Simulation summary

Q: What does r2SCAN+rVV10 give for a free-standing (211) film of 5 cation layers cut from antipolar orthorhombic (Pbca) ZrO2 (indexed on a 10.1 × 5.3 × 5.1 Å cell, at -1.5% biaxial strain, bare) (remark: not checked against measurements)?
A: The surface energy (mean of both faces, relative to the equally strained crystal) is 1.4 J m-2, the ΔE vs. unstrained bulk m-phase (P21/c) is 431.0 meV per cation, the excess energy of the equally strained parent bulk over the zero-strain bulk monoclinic polymorph (P21/c) is 41.0 meV per cation and the magnitude of the vacuum-level step across the film is 0.00 eV.